Calculated properties

A Zn atom (bonded to 4 O; 2.55 Å from the defect) at an O vacancy holding two H (charge +2; as one H on metal and a hydroxyl; the missing O was bonded to 2 In, 1 Ga and 1 Zn; nearest metals Ga at 1.7 Å, Zn at 2.2 Å, In at 2.3 Å, In at 2.3 Å and In at 3.7 Å) in amorphous InGaZnO4 (cooled at 270 K/ps) was studied in r2SCAN (remark: such values missed their lab check; a learned potential made the glass), where its quadrupole coupling C_Q of ⁶⁷Zn equals -36.5 MHz and its field-gradient asymmetry η equals 0.83.